With r²SCAN, we obtain for rhombohedral Co$_{3}$FeSb$_{12}$ in R$\bar{3}$, rhombohedral a bulk modulus of 88 GPa.

With r²SCAN+rVV10, we obtain for monoclinic InSb$_{2}$Se$_{4}$Br in C2/m, monoclinic a bulk modulus of 31 GPa.

Calculations on NbMnPd6 in P4/mmm with r²SCAN yield a bulk modulus of 187 GPa.

With r²SCAN, we obtain for monoclinic MnCa$_{2}$Ge$_{2}$ in C2/m, monoclinic a bulk modulus of 55 GPa.

With r²SCAN, we obtain for tetragonal Ru$_{5}$Zr$_{4}$Y in P4/mmm, tetragonal a bulk modulus of 171 GPa.

Calculations on La6MnTe2 in P-62m with r²SCAN+rVV10 yield a bulk modulus of 41 GPa.

Calculations on hexagonal KMnCO$_{3}$F in P$\bar{6}$c2, hexagonal with r²SCAN+U yield a bulk modulus of 52 GPa.

Calculations on orthorhombic Cu$_{4}$Dy$_{3}$Si$_{4}$ in Immm, orthorhombic with r²SCAN yield a bulk modulus of 116 GPa.

Calculations on Zr4SbAsP2 in P-6m2 with r²SCAN yield a bulk modulus of 128 GPa.

Calculations on tetragonal ZnAuYCa in P4mm, tetragonal with r²SCAN yield a bulk modulus of 56 GPa.

With r²SCAN+rVV10, we obtain for CsCuPuS3 in Cmcm a bulk modulus of 38 GPa.

Calculations on La4Sb2O in I4/mmm with r²SCAN+rVV10 yield a bulk modulus of 70 GPa.

With r²SCAN, we obtain for orthorhombic Rh$_{3}$Ni$_{4}$B$_{4}$ in Immm, orthorhombic a bulk modulus of 281 GPa.

Calculations on rhombohedral Rh$_{4}$Ni in R$\bar{3}$m, rhombohedral with r²SCAN yield a bulk modulus of 262 GPa.

Calculations on MgPt9Zn2 in P4/mmm with r²SCAN yield a bulk modulus of 225 GPa.

Calculations on tetragonal Ru$_{5}$Hf$_{4}$Y in P4/mmm, tetragonal with r²SCAN yield a bulk modulus of 185 GPa.

Calculations on cubic Sr$_{4}$Al$_{6}$O$_{16}$S in I$\bar{4}$3m, cubic with r²SCAN yield a bulk modulus of 87 GPa.

Calculations on tetragonal TaGdNaKO$_{5}$ in P4/nmm, tetragonal with r²SCAN yield a bulk modulus of 87 GPa.

With r²SCAN, we obtain for hexagonal Ga$_{3}$In$_{2}$Pd in P6$_{3}$/mmc, hexagonal a bulk modulus of 71 GPa.

With r²SCAN, we obtain for orthorhombic Cu$_{2}$GeS$_{3}$ in Cmc2$_{1}$, orthorhombic a bulk modulus of 82 GPa.

With r²SCAN, we obtain for Rb2Mg(CO3)2 in R-3m a bulk modulus of 55 GPa.

With r²SCAN, we obtain for orthorhombic ZnRh$_{2}$Sr$_{2}$ in Immm, orthorhombic a bulk modulus of 67 GPa.

Calculations on Y3Pd3InAl2 in Amm2 with r²SCAN yield a bulk modulus of 99 GPa.

Calculations on rhombohedral In$_{2}$Pd$_{2}$Mg$_{3}$ in R$\bar{3}$m, rhombohedral with r²SCAN yield a bulk modulus of 76 GPa.